Simulation summary

formula; symmetry; case; method; remark; Hf-177 isotropic HFCC [MHz]; ¹⁷⁷Hf anisotropic hyperfine parameter b (A∥ = a + 2b) [MHz]
monoclinic HfO2; P2_1/c, no. 14; Rh dopant on a Hf site, charge 0, spin 1/2, about C1 symmetry, nucleus: Hf with 7 O at 2.04 to 2.25 Å, 3.85 Å from the atom with the most spin; DD-PBE0 on HSE06 geometries; "hardly checked against measurements for such a metal; the isotropic part lacks core polarization"; 5.28; 1.15